Computed values

HSE06 gives Ge substituting for Si in SrIrSi in P213 (1 in 8) an electronic DOS in a window of about ±0.4 eV centered on the Fermi energy of 0.494 states/eV per atom. HISS predicts that orthorhombic V5Ru6Si in Cmmm has an electronic DOS in a window of about ±0.4 eV centered on the Fermi energy of 0.618 states/eV per atom. r2SCAN-L predicts that a zinc-for-aluminum substitution (ZnAl) in rhombohedral Mg3Ag4Al in R-3m (1-in-4 replacement) has an electronic DOS in a window of about ±0.4 eV centered on the Fermi energy of 0.270 states/eV per atom. r²SCAN gives Ti2C in Fd-3m an electronic DOS in a window of about ±0.4 eV centered on the Fermi energy of 0.503 states/eV per atom. LDA predicts that an indium-for-magnesium substitution (InMg) (13-fold site) in tetragonal Mg3RhAg2 in P4/mmm (1-in-12 replacement) has an electronic DOS in a window of about ±0.4 eV centered on the Fermi energy of 0.295 states/eV per atom. vdW-DF2 predicts that SrLaCu2As2 in P-3m1 has an electronic DOS in a window of about ±0.4 eV centered on the Fermi energy of 0.341 states/eV per atom. HISS predicts that Pt substituting for Pd (next to 4 Ag, 2 La and 6 Pd) in LaPd5Ag2 in C2/m (1 in 20) has an electronic DOS in a window of about ±0.4 eV centered on the Fermi energy of 0.169 states/eV per atom. HSE06 predicts that orthorhombic TaNb2W4Mo in Pmmm has an electronic DOS in a window of about ±0.4 eV centered on the Fermi energy of 0.442 states/eV per atom. r²SCAN predicts that Ba2ScPd4Sb3 in P-4m2 has an electronic DOS in a window of about ±0.4 eV centered on the Fermi energy of 0.538 states/eV per atom. HSE06 predicts that Ca9Ag18Cd2Ga16 in C2/m (far pair) has an electronic DOS in a window of about ±0.4 eV centered on the Fermi energy of 0.414 states/eV per atom. GAM gives tetragonal SrZn3Ga in I4mm an electronic DOS in a window of about ±0.4 eV centered on the Fermi energy of 0.483 states/eV per atom. optB88-vdW gives a chlorine-for-selenium substitution (ClSe) (site 3 of 4) in orthorhombic Ti2WMoSe8 in Imm2 (1-in-16 replacement) an electronic DOS in a window of about ±0.4 eV centered on the Fermi energy of 0.365 states/eV per atom.